First-principles data

We ran r²SCAN+rVV10 on the reaction MeOH → OMe* + H* (dissociative adsorption) on O-precovered Mo(110) (0.5 ML, 3-fold hollows, 2×1 overlayer) (1.12 nm² cell) and found that its net charge of the reacting Mo atom from Bader analysis of the transition state is 0.51 e and its net charge of the reacting H atom from Bader analysis of the transition state is 0.64 e.